{"compound": "Pd5PtAg6", "space_group": "Immm, orthorhombic", "method": "r2SCAN", "d_NN(Pd–Pt) [angstrom]": 2.78, "shortest Ag–Ag bond length [angstrom]": 2.80, "shortest Pd–Pd bond length [angstrom]": 2.81}